Q: What does HSE06 ΔSCF on r2SCAN+rVV10 geometries give for a surface Ga atom (bonded to 3 O, and to Br of the adsorbate; 1.1 Å below the adsorbate-free surface's top heavy atom) beside reacted HBr (split into Br (on Ga) and H (on O)) on amorphous InGaZnO4 with 6.9 OH per nm² (coverage 0.86 per nm²) (remark: its lab check passed, but had no case like this; one small patch, and a learned potential made the glass; the surface is metastable, as it has a lower form; other products may be lower)?
A: The Ga 2p3/2 binding energy shift relative to the substrate peak is 0.74 eV.

Task: estimate the HISS result for Si dangling bond (two Si and one O back bonds) near the interface of HfO2 on Si(001) with a SiO2 interlayer (0.5 Å into the Si from interface 4, the lower (001) face of Si against SiO2, total charge 0, reaction: Si-F → bare Si + F in a nearby bond) (remark: one path at one site in one model; the bonds that change differ from those named; not checked against measurements).
Answer: E_a,fwd 2.96 eV, reverse barrier 0.80 eV and reaction energy ΔE_r (E_FS − E_IS) 2.15 eV

Q: What does binary-encounter-Bethe (BEB) theory on Hartree-Fock orbitals with an ωB97M-V threshold give for gaseous Ta(NtBu)H3 (name: (tert-butylimido)trihydridotantalum) (remark: not checked against measurements; Hartree-Fock's electronic state may differ from DFT's)?
A: The total electron ionization cross section at 70 eV is 18.5 Å², the total electron ionization cross section at 100 eV is 17.9 Å², the total electron ionization cross section at 200 eV is 14.1 Å², the total electron ionization cross section at 500 eV is 8.24 Å² and the total electron ionization cross section at 1000 eV is 4.98 Å².

Task: estimate the r2SCAN+rVV10 result for a slab model of the orthorhombic Pca21 ZrO2 (100) surface (free-standing, 8 cation layers) (polar axis: c, in-plane lattice: relaxed, reference area: as cut, adsorbates: none) (remark: not checked against measurements; the film left that phase as it relaxed, and what it became depends on the search).
Answer: effective coordination number (ECN) in cation layer 1 from the surface, top and bottom averaged 5.1, effective coordination number (ECN) in cation layer 2 from the surface, top and bottom averaged 6.2, effective coordination number (ECN) in cation layer 3 from the surface, top and bottom averaged 6.6 and effective coordination number (ECN) in cation layer 4 from the surface, top and bottom averaged 6.6

Q: What does ωB97X-D3(BJ) give for gaseous NiF (name: nickel monofluoride)?
A: The distance between Ni and F is 1.778 Å.

Q: What does RPBE give for diffusion of the Co vacancy along the coincidence interface of Si-terminated CoSi2(111) with N-terminated WC-type TaN(0001) (7:12 supercell match, relative rotation 10.9°, with the strain (-2.2% and -2.2%) applied to TaN) (remark: the same calculation in r2SCAN missed its lab check; an idealized interface; a lower structure may exist; the clean interface may be only metastable)?
A: The migration energy barrier in the [-101] direction is 1.42 eV, the migration energy barrier in the [1-21] direction is 1.42 eV, the migration barrier along the easiest direction, referenced to bulk is -0.90 eV and the migration barrier in the easiest direction minus the bulk's, plus the segregation energy is -2.20 eV.

Q: What does r2SCAN+rVV10//rev-vdW-DF2 give for the reaction Mo((CH3)3CN)2(N(CH3)2)2* → Mo((CH3)3CN)2(CH3NCH2)(N(CH3)2)* + H* on Mo(110) precovered with 24.0 B per nm² (supercell area of 1.75 nm²) (remark: the same calculation in rev-vdW-DF2 missed its lab check on clean surfaces' barriers; the barrier may be too high, as the path starts above the reactants' lowest state; the search may have missed a lower arrangement of the layer; it binds differently on the clean surface; the clean surface's cell may differ in width)?
A: The transition-state energy relative to that on the clean surface, both referenced to the gas phase is 2.51 eV.

Q: What does r2SCAN+rVV10 give for the reaction O-SiH2(NEt2)* + N2O → O-SiH(NEt2)(OH)* + N2 (oxidant's insertion; following O-H* + SiH2(NEt2)2 → O-SiH2(NEt2)* + HNEt2; the grafted Si is bonded to one O of the surface) on alpha-cristobalite SiO2 (101) surface, single silanol coverage 4.9 /nm² (1.63 nm² supercell)?
A: The QTAIM (Bader) charge of the reacting Si atom at the transition state is 3.09 e, the QTAIM (Bader) charge of the reacting H atom at the transition state is -0.45 e, the QTAIM (Bader) charge of the reacting N atom at the transition state is 0.09 e and the QTAIM (Bader) charge of the reacting O atom at the transition state is -0.61 e.